Computed values

Formula	Case	Method	Remark	Result
Mg in place of Al paired with a vacancy of N at the 180° domain wall on (10-10) in wurtzite AlN	the zigzag inversion boundary IDB*, charge +2, defect at (0.333, 0.667, 0) and (-0.333, 0.333, 0) of the non-polar parent's cell, one defect per 93 Å² of wall	r2SCAN+rVV10	-	shortest bond length of Mg at its most favorable position at the domain wall 1.94 angstrom; Bader partial charge of the magnesium atom at its most favorable site at the domain wall 1.66 e; shortest Mg bond length in the preferred domain 1.94 angstrom; Bader atomic charge of Mg in the domain where it is most stable 1.66 e
Ge dangling bond (backed by two Ge and one O) with added OH near the interface of SiO2 on Ge(001)	0.6 angstroms inside the germanium from interface 1	r²SCAN	one site in one model; the site was built around H, so may be tight; a lower structure may be missing; not checked against measurements	binding energy (positive if bound) relative to a free OH radical, charge 0 before and after 4.00 eV; binding energy (positive if bound) relative to a free OH radical (Fermi level at the VBM of Ge) 3.81 eV; binding energy (positive if bound) relative to a free OH radical (Fermi level at mid-gap of Ge) 3.68 eV; binding energy (positive if bound) relative to a free OH radical (Fermi level at the CBM of Ge) 3.55 eV
Au(111) with a terrace Cl density of 5.2 per nm²	etch step *AuCl2 + *Cl → AuCl3(g) (the Au is an adatom, and takes Cl from the terrace), periodic surface cell, 1.16 nm² in area	transition-state theory on RPBE//r2SCAN+rVV10	not checked against measurements; the products lie above the transition state; the saddle may be that of another motion	log10 of the first-order rate constant k (s⁻¹) for crossing the barrier at 25 °C 2.8; log10 of the first-order rate constant k (s⁻¹) for crossing the barrier at 250 °C 6.9; log10 of the first-order rate constant k (s⁻¹) for crossing the barrier at 600 °C 9.2
glassy HfOF₂	reaction Hf* + 4 F* + HBr(g) → Hf vacancy + HfF3Br(g) + HF(g) at a top Hf atom (originally bonded to 6 F), periodic surface cell, 1.39 nm² in area	r2SCAN+rVV10	this method missed its lab check on which materials etch; one site of one small amorphous model	total reaction energy per atom removed 3.13 eV